Computed values

HSE06 hybrid DFT run on Co2FeNb (space group #123) (remark: not the ground state; doubtful: it includes the strain energy of another functional's geometry) finished: formation energy = -0.2 eV per atom
r2SCAN+D3(BJ) run on C10H2I2O2S2 (space group #14) finished: shortest O–neighbor distance in the first coordination shell = 1.226 angstrom, maximum first-shell O–neighbour separation r_max = 1.226 angstrom
HSE06 hybrid DFT run on C5NbSi3Ti (space group #156) finished: N(E) within ~0.2 eV of E_F = 0.225 states/eV per atom
LDA+SOC run on KMgIrCl6 (space group P312) finished: calculated minimum direct band gap = 1.954 eV
PET-OMat-S (machine-learned potential) run on AlHf3P (space group #63) finished: lowest optical phonon frequency at Γ (imaginary shown as negative) = 64.87 cm^-1
GGA-PBEsol run on AlLaS3 (space group #167) finished: lowest optical phonon frequency at Γ (imaginary shown as negative) = 28.14 cm^-1
RPA@r2SCAN run on MoN2Sc (space group #166) finished: formation energy = -1.2 eV per atom
PBEsol+U run on Ba2Cu2PSbF2 (space group P4mm) finished: N(E) within ~0.2 eV of E_F = 0.353 states/eV per atom